Simulation summary

* Ba4YCo3O12 (100) (space group C2/m), outermost layer O, subsurface Ba: r²SCAN work function φ 4.27 eV
* Ba3Ga3Si (011) (space group Imm2), outermost layer Ba, subsurface Ba, Ga and Si: r²SCAN work function φ 2.39 eV